DFT results

Crystal & Symmetry & Theory & Result \\
\hline
HfTe & No. 187 & DFT (r2SCAN) & enthalpy of formation -0.77 eV atom⁻¹ \\
Ti$_4$ZnIn$_3$ & No. 123 & DFT (PBEsol) & compression modulus 112 GPa \\
Nb$_3$C & No. 59 & DFT (r2SCAN) & theoretical band-gap energy 0.00 eV \\
KGdCuO$_3$ & No. 71 & r²SCAN+U & largest local moment 6.85 Bohr magnetons; μ_0M_s 0.00 T; energy gain of the FM state over the most stable alternative spin configuration -6 meV per magnetic atom \\